Computed values

Crystal & Space group & Functional & V/N [A^3/atom] \\
\hline
YBiAsCl3 & P-3 & r²SCAN+rVV10 & 31.3 \\
Na2CaLa2V3O13 & P21/m & r²SCAN+U & 14.6 \\
Ni4Al3Si5 & R3m & OFR2 & 13.4 \\
TlLaSc7In7F48 & R3 & r²SCAN0 & 16.2 \\
chalcopyrite In0.5Al0.5As & - & r²SCAN+rVV10 & 25.2 \\
GdSc23SbTe11S24 & Pm & r²SCAN+rVV10 & 25.1 \\
Na2Ca3H2(PO4)2 & P21/c & r²SCAN & 14.2 \\
Ca7Cd4Sb4Te5 & P-3m1 & r²SCAN+rVV10 & 30.4 \\
Nd2Ni12P7 & P-6 & r²SCAN & 12.6 \\
ZrTa2 & I4/mmm & r²SCAN & 19.8 \\
Sr9Bi2Te6 & Cmcm & r²SCAN+rVV10 & 39.0 \\
PtAg & P-6m2 & r²SCAN & 16.1 \\